Computed values

Q: What does r2SCAN+rVV10 give for Li3Cr3V2S8 (P-3m1)?
A: The magnetization M is 0.6 Bohr magnetons per atom.